Simulation summary

With transition-state theory on r²SCAN+rVV10, we obtain for the reaction O-Zr(C5H5)(NMe2)2* + O3 → O-Zr(NMe2)2(C5H5O3)* (oxidant's insertion; following O-H* + ZrCp(NMe2)3 → O-Zr(C5H5)(NMe2)2* + HNMe2; the grafted Zr is bonded to one O of the surface) on OH-terminated α-cristobalite SiO₂(101), 4.9 single SiOH/nm² (1.63 nm² simulation cell) (remark: not checked against measurements; an electron probably moves on adsorption; one determinant describes ozone poorly; the surface has already gained unpaired spins) a log10 k (s⁻¹) for barrier crossing from the adsorbed state, 100 °C of 2.1, a log10 k (s⁻¹) for barrier crossing from the adsorbed state, 200 °C of 4.1, a log10 k (s⁻¹) for barrier crossing from the adsorbed state, 300 °C of 5.4 and a log10 k (s⁻¹) for barrier crossing from the adsorbed state, 400 °C of 6.3. Calculations on the reaction H* + H* → H2(g) (recombinative desorption; both atoms leave one Ge atom) with both atoms from the first of two neighbouring top atoms that aren't dimerised (GeH-H and GeH-H) on H-covered Si(001)-2×1, with its top two layers of Ge (2.36 nm² simulation cell) with transition-state theory on ωB97M-V//r²SCAN+rVV10 with a CCSD(T) cluster correction (remark: r2SCAN+rVV10 missed its lab check on barriers) yield a log10 of the rate constant in s⁻¹ at 400 °C of 0.6, a log10 of the rate constant in s⁻¹ at 600 °C of 3.6, a log10 of the rate constant in s⁻¹ at 800 °C of 5.5 and a log10 of the rate constant in s⁻¹ at 1000 °C of 6.8. Calculations on the reaction CH3* + H* → CH4(g) (recombinative desorption) at two neighbouring top atoms (Si-CH3 and Si-H) on Si(111) slab with the remaining surface sites capped by H atoms (computational cell spanning 1.15 nm^2) with transition-state theory on RPBE//r²SCAN+rVV10 (remark: r2SCAN+rVV10 missed its lab check on barriers; a state with two lone dangling bonds may have a lower, spin-polarized form) yield a log₁₀(k/s⁻¹) for barrier crossing at 400 °C of -8.6, a log₁₀(k/s⁻¹) for barrier crossing at 600 °C of -3.6, a log₁₀(k/s⁻¹) for barrier crossing at 800 °C of -0.4 and a log₁₀(k/s⁻¹) for barrier crossing at 1000 °C of 1.7.